DFT results

At the r²SCAN level, orthorhombic niobium vanadium phosphide NbVP (Pnma) shows a formation enthalpy of -0.99 eV per atom.
According to r²SCAN, tetragonal Hf2CuAuIn2 intermetallic (P-4m2) has a net magnetization of 0.00 Bohr magnetons per atom.
According to PBE, ThIrAs (P63mc) has a V/N of 21.3 Å³ per atom.
At the PBE level, cubic WOs intermetallic (Pm-3m) shows a formation enthalpy of 0.43 eV per atom.
According to r²SCAN, rhombohedral lithium iron hydride LiFeH2 (R-3m) has a net magnetization of 0.00 Bohr magnetons per atom.
At the r²SCAN level, rhombohedral calcium silver osmium oxide Ca3AgOsO6 (R-3c) shows a theoretical minimum vertical gap between the valence and conduction bands of 1.38 eV.
According to r2SCAN+rVV10, orthorhombic GeAsSe (Pnna) has a net magnetization of 0.00 Bohr magnetons per atom.
According to PBE, hexagonal NdAuSn intermetallic (P6_3mc) (remark: 4f moments left out) has a net magnetization of 0.00 Bohr magnetons per atom.